(CH<sub>3</sub>)<sub>3</sub>CNH<sub>2</sub>* → CH<sub>3</sub>C(CH<sub>2</sub>)(CH<sub>3</sub>)NH<sub>2</sub>* + H* on Ru(0001) precovered with 5.9 CH<sub>3</sub>/nm², 1.02 nm² of surface per periodic cell by optB88-vdW//rev-vdW-DF2 (remark: the same calculation in rev-vdW-DF2 missed its lab check on clean surfaces' barriers) → forward activation barrier from the adsorbed reactant 0.74 eV, change in transition-state energy from the clean surface, with both energies relative to the gas 0.64 eV
the reaction CH3CH2I* → CH3CHI* + H* on Ir(111) precovered with 7.8 CO per nm², 1.03 nm² cell by RPBE//rev-vdW-DF2 (remark: the layer rearranges into a higher form than its reference, and a lower one may exist; the barrier may be too high, as the path starts above the reactants' lowest state; the reactant is unbound in this method, so this means little) → forward activation barrier from the adsorbed reactant 2.16 eV
H-elimination step BH<sub>2</sub>N(C(CH<sub>3</sub>)(NCH<sub>3</sub>))(CH<sub>3</sub>)(ad) → BHN(C(CH<sub>3</sub>)(NCH<sub>3</sub>))(CH<sub>3</sub>)(ad) + H(ad) on Rh(111) by RPBE//rev-vdW-DF2 (remark: a lower, chelated state may have been missed; the top lies below the separated reactants or products) → forward activation barrier from the adsorbed reactant -0.09 eV
the reaction N2H4* → 2 NH2* on Mo(110) precovered with 1.8 CH2CHCHCH2 per nm², 1.12 nm² cell by optB88-vdW//rev-vdW-DF2 (remark: the same calculation in rev-vdW-DF2 missed its lab check on clean surfaces' barriers; the layer has a lower arrangement that the search missed) → forward activation barrier from the adsorbed reactant 0.18 eV, activation barrier for the back reaction starting from separately adsorbed products 3.23 eV, change in transition-state energy from the clean surface, with both energies relative to the gas 0.27 eV